{"compound": "monoclinic HfO2", "space_group": "P21/c", "system": "F on O's site next to a vacancy of O, on the O site with 4 Hf neighbours at a mean 2.20 Å and the O site with 3 Hf neighbours at a mean 2.08 Å, net spin 1 μB at charge 0 and 0 μB at charge -1", "method": "DFT-r2SCAN", "generalized coordinate change ΔQ, charge states 0/-1 [amu^½ Å]": 1.87, "peak atomic displacement for the 0/-1 charge-state pair [angstrom]": 0.07}